Simulation summary

Q: What does self-consistent phonons (a learned potential corrected by r2SCAN, on DFT's structure as the potential relaxed it when warm) give for La<sub>2</sub>Sr<sub>2</sub>N<sub>3</sub>H (R-3m) (temperature: 300)?
A: The minimum static SCPH frequency in the supercell at 300 K with a machine-learned potential corrected to r2SCAN is -22 cm⁻¹, the static frequency of the softest cell-doubling mode at 300 K (SCPH, r2SCAN-corrected potential) is -13 cm⁻¹, the static ω(Γ) of the lowest optical branch at T = 300 K (SCPH, ML potential corrected to r2SCAN) is -22 cm⁻¹, the static frequency of the lowest zone-center optical phonon, if polar, at 300 K (SCPH, r2SCAN-corrected potential) is -22 cm⁻¹, the σ^A (300 K, SCPH, r²SCAN-corrected ML potential) is 0.32 and the SCPH atomic volume at 300 K using an r2SCAN-corrected potential is 19.45 Å³ per atom.

Q: What does r²SCAN give for AlBaLi<sub>4</sub> (P-3m1)?
A: The maximum on-site magnetic moment is 0.08 μ_B, the saturation magnetic polarisation J<sub>s</sub> is 0.02 T, the abs(P(E<sub>F</sub>)) is 32 % and the lowest energy among non-FM spin configurations, referenced to FM is 49 meV per magnetic atom.

Task: estimate the r²SCAN result for Re<sub>2</sub>SrO<sub>8</sub> (P2<sub>1</sub>/c).
Answer: ε<sub>∞</sub> 2.61, frequency of the lowest Γ-point optical mode 20 cm⁻¹ and highest Γ-point phonon frequency including LO–TO splitting 1029 cm⁻¹

Task: estimate the r2SCAN+rVV10 result for YLa<sub>6</sub>I (P-6m2).
Answer: maximum on-site magnetic moment 0.47 μ_B, saturation magnetic polarisation J<sub>s</sub> 0.06 T, abs(P(E<sub>F</sub>)) 2 % and lowest energy among non-FM spin configurations, referenced to FM 298 meV per magnetic atom